Calculated properties

compound & space group & method & remark & result \\
\hline
Y2Ti2Co15 & R-3m & DFT-r2SCAN & - & maximum magnetic moment on an individual atom 1.84 μ_B; saturation magnetization 1.00 T; abs((N_↑ − N_↓)/(N_↑ + N_↓)) at E$_F$ 40 % \\
MnFeGa & P3m1 & DFT-r2SCAN & - & maximum magnetic moment on an individual atom 3.48 μ_B; saturation magnetization 1.75 T; abs((N_↑ − N_↓)/(N_↑ + N_↓)) at E$_F$ 53 %; magnetic energy difference ΔE = E$_{other}$ − E$_{FM}$ (lowest-energy other order) 40 meV per magnetic atom \\
Sc$_7$In$_3$ & Immm & DFT-r2SCAN & the magnetic order is undecided & maximum magnetic moment on an individual atom 0.45 μ_B; saturation magnetization 0.19 T; abs((N_↑ − N_↓)/(N_↑ + N_↓)) at E$_F$ 68 %; magnetic energy difference ΔE = E$_{other}$ − E$_{FM}$ (lowest-energy other order) 2 meV per magnetic atom \\
ScTiO3 & R-3 & r2SCAN+U & - & maximum magnetic moment on an individual atom 0.67 μ_B; saturation magnetization 0.00 T; magnetic energy difference ΔE = E$_{other}$ − E$_{FM}$ (lowest-energy other order) -1 meV per magnetic atom \\
Zr$_3$CoSi$_3$ & C2/m & DFT-r2SCAN & - & maximum magnetic moment on an individual atom 0.92 μ_B; saturation magnetization 0.00 T; abs((N_↑ − N_↓)/(N_↑ + N_↓)) at E$_F$ 0.00 %; magnetic energy difference ΔE = E$_{other}$ − E$_{FM}$ (lowest-energy other order) -13 meV per magnetic atom \\
Hf$_2$RuAl$_3$ & P6$_3$/mmc & DFT-r2SCAN & the magnetic order is undecided & maximum magnetic moment on an individual atom 0.13 μ_B; saturation magnetization 0.05 T; abs((N_↑ − N_↓)/(N_↑ + N_↓)) at E$_F$ 28 %; magnetic energy difference ΔE = E$_{other}$ − E$_{FM}$ (lowest-energy other order) 3 meV per magnetic atom \\
NdMoO$_4$ & C2/c & DFT-HSE06 & 4f moments left out & maximum magnetic moment on an individual atom 0.46 μ_B; saturation magnetization 0.00 T; magnetic energy difference ΔE = E$_{other}$ − E$_{FM}$ (lowest-energy other order) -4 meV per magnetic atom \\
6H hexagonal perovskite Ba$_3$Fe$_2$WO$_9$ & - & r2SCAN+U & - & maximum magnetic moment on an individual atom 3.94 μ_B; saturation magnetization 0.00 T; magnetic energy difference ΔE = E$_{other}$ − E$_{FM}$ (lowest-energy other order) -10 meV per magnetic atom \\